cubic barium zirconate; r²SCAN; minimum optical phonon frequency ω_min at the Γ point (imaginary modes negative): 104.3 cm-1; mean electronic dielectric constant ε_∞: 4.483; long-wavelength index of refraction (isotropic average): 2.117; birefringence Δn (n_e − n_o): 0.000 [observed: electronic permittivity 4]
PbZnSSe [P63mc]; r²SCAN; computed direct gap E_g,dir: 1.169 eV